Within r2SCAN meta-GGA, Rh3PtSn4 [Pm] is found to have a states at the Fermi level per eV per atom of its element (Rh 4d) of 0.37, a states at the Fermi level per eV per atom of its element (Pt 5d) of 0.18, a states at the Fermi level per eV per atom of its element (Sn 5s) of 0.049 and a states at the Fermi level per eV per atom of its element (Sn 5p) of 0.33.